Ca₂Ge₃ in Cmcm was studied in r2SCAN, where its energy of formation equals -0.6 eV per atom.

Within r2SCAN, V₆MoFe in P4/mmm is found to have an energy of formation of -0.1 eV per atom.

Within r2SCAN, Ca₃NiGa₃Ge₂ in P-62m is found to have an energy of formation of -0.6 eV per atom.

Within r2SCAN, La₈IrAg₂ in C2/m is found to have an energy of formation of -0.3 eV per atom.

Pd₂AgAu₈ in C2/m was studied in r2SCAN, where its energy of formation equals -0.1 eV per atom.

ScZrNi₁₀ in Pmmm was studied in r2SCAN, where its energy of formation equals -0.3 eV per atom.

Within r2SCAN, CdNpMoO₆ in P4₂nm is found to have an energy of formation of -2.4 eV per atom.

Within r2SCAN, Sc₃InB₄ in Pmmm is found to have an energy of formation of -0.7 eV per atom.

Within r2SCAN, Sr2ZrIrO6 in Fm-3m is found to have an energy of formation of -2.7 eV per atom.

Ni3RuAl4 in P4/mmm was studied in r2SCAN, where its energy of formation equals -0.7 eV per atom.

Ca₂Ni₇InP₃ in I-4m2 was studied in r2SCAN, where its energy of formation equals -0.7 eV per atom.

Sc₂Pd₅Si₃ in Cmc2₁ was studied in r2SCAN, where its energy of formation equals -0.8 eV per atom.

Within r2SCAN, K₃B₅O₈(OH)₂ in Fdd2 is found to have an energy of formation of -2.3 eV per atom.

Fe₅Co₂ in I4/mmm was studied in r2SCAN, where its energy of formation equals -0.1 eV per atom.

Within r2SCAN+rVV10, CsCuHfSe2S in Cmcm is found to have an energy of formation of -1.4 eV per atom.

KMoCl6 in Cm was studied in r2SCAN+U+rVV10, where its energy of formation equals -1.2 eV per atom.